formula  space group  system  method  remark  defect formation energy [eV]
ordered Ga0.5Al0.5N  C222, No. 21  neutral Al vacancy defect (v_Al), biaxially strained by -1.5% in the (110) plane ({100} in cubic notation), cell of 32 atoms, elemental reference states  DFT (PBE)  doubtful: it includes the strain energy of another functional's geometry  9.31